At the r²SCAN level, PdHf2O5 (P21/c) shows a cell volume per atom of 11.6 Å^3/atom.
According to r²SCAN, LaBiO4 (P21/c) has a cell volume per atom of 14.7 Å^3/atom.
At the HSE06 level, monoclinic CuMg4V2O10 (No. 12) (remark: the magnetic order is undecided) shows a magnetic moment per atom of 0.03 μB per atom.
At the HSE06+D3 level, orthorhombic Fe2PdS4 (No. 74) shows a computed bandgap energy of 0.00 eV.